Simulation summary

## AlAs (110) surface, otherwise clean, reaction Ga(CH3)2* → GaCH3* + CH3* (decomposition of an adsorbed fragment; the group's CH3 moves to a surface Al atom that is three or more bonds from its site, and its Ga atom bonds to a surface As atom that is two bonds from its site) at two bonded surface atoms (Al-CH3 and As-Ga(CH3)2), 1.36 nm² surface cell
transition-state theory on r2SCAN+rVV10 results
remark: this method missed its lab check on barriers
log₁₀ of the first-order rate constant for barrier crossing at 400 °C, in s⁻¹: 7.0
log₁₀ of the first-order rate constant for barrier crossing at 550 °C, in s⁻¹: 8.0
log₁₀ of the first-order rate constant for barrier crossing at 700 °C, in s⁻¹: 8.7